Calculations on the Va_Mg–Li_Mg pair in magnesia (MgO) (Fm3̄m, no. 225) (charge 0, spin 1/2, about C2v symmetry, nucleus: Mg with 6 O at 2.02 to 2.32 Å, 2.32 Å from the atom with the most spin, mean of 4 alike) with HSE (remark: the isotropic part lacks core polarization) yield a ²⁵Mg principal hyperfine coupling constant of smallest magnitude of 0.21 MHz, an intermediate-magnitude principal value of the ²⁵Mg hyperfine tensor of 0.75 MHz and a principal value of A(²⁵Mg) with the greatest magnitude of 0.76 MHz.